Calculations on NiCo<sub>2</sub>PdO<sub>4</sub> (P2/m, #10) (biaxial ε<sub>∥</sub> = -0.75%, (100) plane) with PBE (remark: doubtful) yield a density of states within about 0.2 eV of the Fermi level of 0.279 states/eV per atom.
With PBE+U, we obtain for CoCdO<sub>2</sub> (Pmc2<sub>1</sub>, #26) (ferromagnetic) a net magnetic moment of 0.8 μB per atom.
With LDA (VWN), we obtain for Co<sub>6</sub>WTa (P-6m2, #187) a density of states within about 0.2 eV of the Fermi level of 0.983 states/eV per atom.
Measurements on Fe (Fm-3m) find a density of 7.65 g/cm³ (γ, fcc, high-temperature phase) and a = 3.64 Å (γ, fcc). With PBE, we obtain for fcc Fe (Fm-3m, #225) (remark: not the ground state) a density of 8.813 g/cm³, a mean distance to the nearest neighbour of 2.460 Å, a lattice constant a of 3.479 Å and a mean distance from the Fe site to its 12 nearest neighbours of 2.460 Å.
Calculations on CoSBr (Pmmn, #59) with rev-vdW-DF2 yield a density of 4.861 g/cm³, a mean distance to the nearest neighbour of 2.287 Å, a lattice constant a of 3.388 Å, a lattice constant b of 4.395 Å, a lattice constant c of 7.842 Å and a mean distance from the Co site to its 6 nearest neighbours of 2.298 Å.
Calculations on Al<sub>2</sub>Co<sub>3</sub>Ir<sub>3</sub> (P-6m2, #187) with vdW-DF2 (remark: doubtful) yield a formation energy of -0.3 eV per atom.
Calculations on SbFeNi<sub>2</sub>O<sub>6</sub> (R3, #146) (biaxial ε<sub>∥</sub> = -2%, (0001) plane) with PBE yield a strain normal to the (0001) plane of 2.118 %.
With PET-MAD-S 1.6 (machine-learned potential), we obtain for HfGaP<sub>2</sub>F (P-6m2, #187) a lowest optical phonon at the zone centre (negative if imaginary) of 43.58 cm⁻¹.
With r²SCAN+D3(BJ)-ATM+SOC, we obtain for Al<sub>2</sub>GaInN<sub>4</sub> (P-6m2, #187) (under 8 GPa) a hole mass (harmonic mean over directions) of 0.594 m_e.
With PBEsol, we obtain for MnAuSi (F-43m, #216) a density of states within about 0.2 eV of the Fermi level of 0.202 states/eV per atom, a mean Fermi velocity of 9.795 10⁵ m/s, a spin polarisation near the Fermi level of 97.52 % and a largest spin moment on one atom of 3.741 μB.
Calculations on InHfBaSi<sub>2</sub> (Cmmm, #65) with PBE yield a formation energy of -0.2 eV per atom.
With PET-MAD-S 1.6+D3(BJ) (machine-learned potential), we obtain for In<sub>5</sub>Y<sub>3</sub>N<sub>8</sub> (Cmm2, #35) a lowest optical phonon at the zone centre (negative if imaginary) of 113.0 cm⁻¹.
With TPSS, we obtain for AlInAsSb (P-4m2, #115) a formation energy of -0.2 eV per atom.
With r2SCAN, we obtain for lautite (CuAsS) (biaxial ε<sub>∥</sub> = +0.5%, (010) plane) an energy relative to the unstrained cell of 0.375 meV/atom, a mean in-plane stress, positive in tension of 0.760 GPa and a density of states within about 0.4 eV of the Fermi level of 0.067 states/eV per atom.
Calculations on CdTe<sub>2</sub> (Pa-3, #205) with HSE06@PBE yield a computed smallest direct gap of 1.108 eV.
Calculations on Ta<sub>4</sub>C<sub>5</sub> (I4/m, #87) (biaxial ε<sub>∥</sub> = +1%, (001) plane) with SevenNet-l3i5 (machine-learned potential) yield an energy relative to the unstrained cell of 3.973 meV/atom and a mean in-plane stress, positive in tension of 5.049 GPa.